a-InGaZnO (In:Ga:Zn = 2:3:1), In atom (bonded to 6 O; 3.75 Å from the defect) at interstitial H (charge -1; as H on metal; nearest metals In at 1.8 Å, Ga at 1.8 Å, Zn at 2.8 Å, Ga at 3.0 Å and In at 3.1 Å) by LAK on r2SCAN geometries (remark: such values missed their lab check, which had only other elements; a learned potential made the glass; usually not the lowest form at this charge) -> ¹¹⁵In quadrupole coupling C_Q (eQV_zz/h) -227 MHz
gaseous AlEt3(C2H4) by PBE0-D3(BJ) -> shortest Al-C bond length (center to ligand) 1.986 Å, maximum centre–ligand Al–C bond distance 2.609 Å, IAO net atomic charge on the central aluminum atom 1.04 e, QTAIM charge on the central Al 2.29 e
baddeleyite (zirconium oxide), Cu$_{Zr}$ center, charge +1, spin 1, about C1 symmetry, nucleus: O with 2 Zr at 2.07 to 2.10 Å and 1 O at 2.30 Å, 2.72 Å from the atom with the most spin by r2SCAN on HSE06 geometries (remark: a lower, rearranged state exists) -> ¹⁷O NQCC -11.2 MHz, Voronoi atomic spin population ρ 0.702 electrons
perovskite-phase SrHfO$_3$ with 1 magnesium and 2 niobium co-substituted for hafnium in every 8 formula units, lowest arrangement found, stress-free, space group P-1, pseudocubic axes a ≤ b ≤ c, single domain at 0 K and fixed strain by r2SCAN+rVV10 with PBEsol's Born charges and ε∞ (remark: this method missed its lab check) -> lowest principal value of the static dielectric constant κ 30.6, middle eigenvalue of the static dielectric tensor 32.4, largest principal static dielectric constant 42.5
gas-phase reaction Cu(Me-amd)2 → Cu(Me-amd) + Me-amd, Me-amd: N,N'-dimethylacetamidinato by ωB97M-V//PBE0-D3(BJ) (remark: not checked against measurements) -> DH_298 (bond dissociation enthalpy) 266.7 kJ/mol, reaction Gibbs energy, Δ$_r$G, at T = 298 K and p = 1 bar 216 kJ/mol, reaction Gibbs energy, Δ$_r$G, at T = 500 K and p = 1 bar 177 kJ/mol, reaction Gibbs energy, Δ$_r$G, at T = 700 K and p = 1 bar 137 kJ/mol
an O vacancy near the interface of orthorhombic Hf0.5Zr0.5O2(100) on amorphous SiO2, 1.8 Å into the amorphous SiO2 from interface 1, total charge 0, reaction: Si-Si + H2O → Si-OH + H-Si by RPBE (remark: one path at one site in one model; the bonds that change differ from those named; not checked against measurements) -> ΔE‡ (forward) 2.22 eV, reverse activation energy 1.45 eV, energy difference between final and initial states, E$_f$ − E$_i$ 0.77 eV
the B20 CoSi(001) / 15.6 O atoms per nm² / B20 CoSi(001) junction, listed from the bottom up, close-packed rows parallel by r2SCAN + Landauer transport (remark: this method missed its lab check on sharp joins of pure metals; an idealized interface; sensitive to the cell, as the crystal has few channels; a lower structure may exist) -> spin-up resistance-area product 349 fΩ m², spin-down resistance-area product 31400 fΩ m²
a-InGaZnO (In:Ga:Zn = 4:2:3), O atom (bonded to 3 In and 1 Zn; 3.04 Å from the defect) at interstitial H (charge +1; as a hydroxyl; nearest metals Zn at 2.3 Å, In at 2.4 Å, Ga at 2.5 Å, Zn at 2.7 Å and In at 3.0 Å) by r2SCAN (remark: such values missed their lab check; a learned potential made the glass; includes a lasting rearrangement of the glass) -> ¹⁷O QCC (C_Q) 4.23 MHz, quadrupolar asymmetry parameter η$_Q$ 0.44